{"formula": "O vacancy near the interface of amorphous Al2O3 on cubic bixbyite In2O3(001)", "case": "0.0 Å into the bixbyite In2O3 from interface 1, at a site bonded to 1 Al + 2 In", "xc": "r²SCAN", "remark": "one site in one model; a metastable level in HSE06; not converged with the cell's size; the same calculation in HSE06 missed its lab check", "ε(+1/0) relative to the valence band maximum of bixbyite In2O3 [eV]": 1.20}